Calculated properties

Crystal	Symmetry	Theory	Remark	Energy of mixing from CuO and CuS in the P42/mmc structure [meV/atom]
Cu2SO	No. 69	MACE-MPA-0 (machine-learned potential)	doubtful: the cell and its end members may not have kept one structure	71.50